First-principles data

* hydroxylated wurtzite ZnO(0001) (5.6 bridging OH/nm²), surface Zn atom (bonded to 4 O; 1.3 Å below the adsorbate-free surface's top heavy atom; one of 3 alike) beside intact adsorbed SiH2I2, surface concentration Γ = 0.92 nm⁻²: r²SCAN+rVV10 (remark: the slab has an unscreened polarization field; at best metastable, as a reacted form is lower; a bond of the surface opens) shortest bond length Zn-O 1.96 Å, longest bond length Zn-O 2.11 Å